First-principles data

We ran r2SCAN+rVV10 on C6H8N2O2 [P-1] and found that its mean electron effective mass is 5.40 electron masses. We ran HSE06 hybrid DFT on Li2FeScO4 [Imma] and found that its calculated least direct gap is 3.07 eV. We ran HSE06 hybrid DFT on KCeTiO4 [P4/nmm] and found that its calculated least direct gap is 1.77 eV. We ran r2SCAN meta-GGA on Ba2LaPt4Sn3 [P-4m2] and found that its states at Fermi level with spin-orbit coupling is 0.50 per eV per atom. We ran r2SCAN+U on K2PbUCl8 [P2/m] and found that its site moments (U) is 1.86 μB. We ran r2SCAN+rVV10 on CeHBr2 [R3m] and found that its calculated band gap is 0.92 eV. We ran r2SCAN meta-GGA on Sc3MgPd4 [I4/mmm] and found that its permittivity at 633 nm (ε1) is -4.7 and its permittivity at 633 nm (ε2) is 4.4. We ran r2SCAN meta-GGA on CeMg2H7 [P4_12_12] and found that its mean Bader basin volume (Ce) is 18.8 Å³, its mean Bader basin volume (Mg) is 5.5 Å³ and its mean Bader basin volume (H) is 9.0 Å³. We ran r2SCAN meta-GGA on L12-ordered CoPd3 and found that its formation energy is 0.01 eV per atom. We ran r2SCAN+rVV10 on Ba3SrBi6Se13 [P2_1/m] and found that its formation energy is -1.16 eV per atom. We ran r2SCAN meta-GGA on AgRhSe2 [P63/mmc] and found that its field gradient Vzz (Ag) is -18.7 ×10²¹ V/m², its field gradient's asymmetry (Ag) is 0.00, its field gradient Vzz (Rh) is 5.11 ×10²¹ V/m², its field gradient's asymmetry (Rh) is 0.00, its field gradient Vzz (Se) is 4.76 ×10²¹ V/m² and its field gradient's asymmetry (Se) is 0.00. We ran r2SCAN shifted to the HSE06 gap on RbAuO2 [Cmcm] and found that its refractive index at long wavelengths is 1.86, its electronic permittivity is 3.45, its refractive index at 589 nm is 1.91, its birefringence at long wavelengths is 0.444, its birefringence at 589 nm is 0.498 and its Abbe number is 24.